DFT results

1. Ag5 V1 Zn4 (P4/mmm): r2SCAN meta-GGA calculated density 9.018 g/cc, average distance from each atom to its closest neighbor 2.773 Å, unit-cell parameter a 2.860 Å, length of lattice vector c 19.18 Å, ⟨d⟩ from the V site to its 12 NNs 2.855 Å
2. Ir2 Pd3 Ru1 Si3 (Cm): r2SCAN meta-GGA calculated density 11.64 g/cc, average distance from each atom to its closest neighbor 2.407 Å, unit-cell parameter a 12.49 Å, cell length b 7.453 Å, length of lattice vector c 6.249 Å, angle β between the conventional lattice vectors a and c 119.3 deg
3. Ba1 Ca1 O6 Zr2 (P4/mmm): r2SCAN meta-GGA calculated density 5.255 g/cc, average distance from each atom to its closest neighbor 2.250 Å, unit-cell parameter a 5.887 Å, length of lattice vector c 4.157 Å, ⟨d⟩ from the Zr site to its 6 NNs 2.080 Å
4. Mn2Ti2CSi2 (I4/mmm): DFT (PBEsol) calculated density 5.256 g/cc, average distance from each atom to its closest neighbor 2.110 Å, unit-cell parameter a 3.689 Å, length of lattice vector c 12.71 Å, mean first-shell distance ⟨R⟩ for the Ti site 2.160 Å
5. KAg2PCl6 (R3): r2SCAN+D3(BJ) calculated density 2.717 g/cc, average distance from each atom to its closest neighbor 2.368 Å, unit-cell parameter a 7.271 Å, ⟨d⟩ from the K site to its 3 NNs 2.989 Å
6. Pb3 Se1 Te5 Zn3 (Cm): DFT (PBEsol) calculated density 6.885 g/cc, average distance from each atom to its closest neighbor 2.682 Å, unit-cell parameter a 18.45 Å, cell length b 4.331 Å, length of lattice vector c 9.583 Å, angle β between the conventional lattice vectors a and c 104.8 deg
7. Co3 Hf1 Si4 (Pm): DFT (PBEsol) calculated density 7.340 g/cc, average distance from each atom to its closest neighbor 2.323 Å, unit-cell parameter a 5.096 Å, cell length b 3.224 Å, length of lattice vector c 6.691 Å, angle β between the conventional lattice vectors a and c 105.8 deg
8. Au1 Mn2 Ru1 Sb2 (P-4m2): DFT (PBEsol) calculated density 9.328 g/cc, average distance from each atom to its closest neighbor 2.620 Å, unit-cell parameter a 4.295 Å, length of lattice vector c 6.285 Å, ⟨d⟩ from the Ru site to its 8 NNs 2.605 Å